Calculated properties

We ran r2SCAN+rVV10 on an unsupported 6-cation-layer (001) slab cleaved from ferroelectric o-HfO2 (Pca21) (polar axis c, 1×2 cell, with 2 × (OH⁻ added on the positive face and H⁺ added on the negative face), doped with 1 Al for Hf and 1 interstitial H per 52 Å² cell, dopants in the outermost cation layer at the polarization's positive face) (remark: not checked against measurements) and found that its ⟨ECoN⟩ of Al is 4.9, its mean Al bond distance is 1.866 Å, its average Bader charge on the aluminum atoms is 2.50 e, its minimum separation d_min between aluminum and hydrogen atoms is 2.24 Å and its average change in the vectors between bonded atoms far from any dopant is 0.00 Å.